DFT results

With BLYP, we obtain for the (001) surface of Mo2IrNiGe2 (space group P-4m2) (18.9 Å film) a D(E) averaged from about 0.2 eV below to about 0.2 eV above EF of 1.007 states/eV per atom, a spin polarisation in the vicinity of the Fermi level of 5.61 % and a maximum local spin moment of 0.768 μB. With HSE06 hybrid DFT, we obtain for the (100) surface of phi-AgIn2 (space group I4/mcm) (10.2 Å film) a D(E) averaged from about 0.2 eV below to about 0.2 eV above EF of 0.371 states/eV per atom. Calculations on Ca1 Pt4 Sn2 Y1 (space group P-6m2) with DFT (PBEsol) yield a D(E) averaged from about 0.2 eV below to about 0.2 eV above EF of 0.524 states/eV per atom, a Hill shear modulus of 46.13 GPa, a Hill-averaged Young's modulus of 122.7 GPa, a C11 of 205.3 GPa, a C12 of 124.9 GPa and a C13 of 72.72 GPa. With r2SCAN meta-GGA, we obtain for the (11-20) surface of Ge1 In1 N2 Zr4 (space group P-6m2) (thickness t = 4.9 Å) a D(E) averaged from about 0.2 eV below to about 0.2 eV above EF of 0.666 states/eV per atom. Calculations on the (010) surface of Al2 C4 Ta1 Ti1 (space group C2/m) (thickness t = 7.7 Å) with r2SCAN meta-GGA yield a D(E) averaged from about 0.2 eV below to about 0.2 eV above EF of 0.259 states/eV per atom. Calculations on a (110)-oriented film of Al1 Ni2 Ta1 (thickness of about 13 Å, with substitution of the outermost Ni by Pt) with HSE06 hybrid DFT yield a D(E) averaged from about 0.2 eV below to about 0.2 eV above EF of 0.321 states/eV per atom. Calculations on Ge1 Ir2 Mg4 Si1 (space group P-6m2) with DFT-LDA yield a D(E) averaged from about 0.2 eV below to about 0.2 eV above EF of 0.269 states/eV per atom. Calculations on PtGe2 (space group Fm-3m) with r2SCAN meta-GGA yield a D(E) averaged from about 0.2 eV below to about 0.2 eV above EF of 0.372 states/eV per atom and a Fermi-surface average of vF of 8.085 10⁵ m/s. With HSE06 hybrid DFT, we obtain for the (100) surface of Ni1 Sn4 (space group P4/nbm) (thickness t = 12.5 Å) a D(E) averaged from about 0.2 eV below to about 0.2 eV above EF of 0.421 states/eV per atom. With r2SCAN meta-GGA, we obtain for the (100) surface of La4 Sn3 Y1 (space group I4/mcm) (thickness t = 12.4 Å) a D(E) averaged from about 0.2 eV below to about 0.2 eV above EF of 0.930 states/eV per atom. Calculations on the (11-20) surface of Al1 Cu1 Ti1 (space group P-6m2) (thickness t = 6.3 Å) with DFT-LDA yield a D(E) averaged from about 0.2 eV below to about 0.2 eV above EF of 1.099 states/eV per atom. Calculations on a (001) film of Co2PtNi2 (about 8 Å thick ({110} on the underlying tetragonal axes)) with HSE06 hybrid DFT yield a D(E) averaged from about 0.2 eV below to about 0.2 eV above EF of 0.224 states/eV per atom, a spin polarisation in the vicinity of the Fermi level of 5.92 % and a maximum local spin moment of 2.532 μB. Calculations on Ag4 Au4 Pd1 (space group I4/mmm) with r²SCAN+SOC yield a D(E) averaged from about 0.2 eV below to about 0.2 eV above EF of 0.243 states/eV per atom. Calculations on As2 In3 P1 (space group P-3m1) with DFT (PBEsol) (remark: doubtful) yield a D(E) averaged from about 0.2 eV below to about 0.2 eV above EF of 0.505 states/eV per atom. Calculations on the (110) surface of Al3 Cr2 (space group P4132) (thickness t = 9.1 Å) with r²SCAN+rVV10 yield a D(E) averaged from about 0.2 eV below to about 0.2 eV above EF of 0.770 states/eV per atom. With r2SCAN meta-GGA, we obtain for a (001)-oriented film of Mg1 Rh1 Zn1 (roughly 14 angstroms thick, using the ordered phase's crystallographic axes, outermost magnesium atoms replaced by cadmium) a D(E) averaged from about 0.2 eV below to about 0.2 eV above EF of 0.423 states/eV per atom. With vdW-DF3-opt2, we obtain for a (10-10) film of Mg3RhCu2In3 (about 13 Å thick (on the ordered crystal's own axes), with Hg for the outermost In) a D(E) averaged from about 0.2 eV below to about 0.2 eV above EF of 0.425 states/eV per atom. Calculations on a (001) film of IrGeSe (about 14 Å thick (on the ordered crystal's own axes), with Te for the outermost Se) with DFT (PBEsol) (remark: doubtful: the average over energy may be far from the value at the Fermi level itself, and can even change the other way) yield a D(E) averaged from about 0.2 eV below to about 0.2 eV above EF of 0.256 states/eV per atom. With MVS, we obtain for the (11-20) surface of Au1 Bi1 Mg2 Pd4 (space group R-3m) (thickness t = 11.3 Å) a D(E) averaged from about 0.2 eV below to about 0.2 eV above EF of 0.411 states/eV per atom. Calculations on the (100) surface of Pd2 Sb1 Sr1 (space group Pnma) (thickness t = 11.6 Å) with HSE06 hybrid DFT yield a D(E) averaged from about 0.2 eV below to about 0.2 eV above EF of 0.428 states/eV per atom. With DFT-LDA, we obtain for Mg1 Pd2 Sr1 (space group R-3m) a D(E) averaged from about 0.2 eV below to about 0.2 eV above EF of 0.399 states/eV per atom and a Fermi-surface average of vF of 6.177 10⁵ m/s. With DFT-LDA, we obtain for the (0001) surface of rhombohedral trinickel diselenide (space group R32) (thickness t = 9.5 Å) a D(E) averaged from about 0.2 eV below to about 0.2 eV above EF of 0.937 states/eV per atom. With optPBE-vdW, we obtain for Ca2 In1 Zn3 (space group Cm) a D(E) averaged from about 0.2 eV below to about 0.2 eV above EF of 0.493 states/eV per atom. Calculations on the (010) surface of Nb1 W1 (space group Cmmm) (thickness t = 9.1 Å) with DFT (PBEsol) yield a D(E) averaged from about 0.2 eV below to about 0.2 eV above EF of 0.848 states/eV per atom.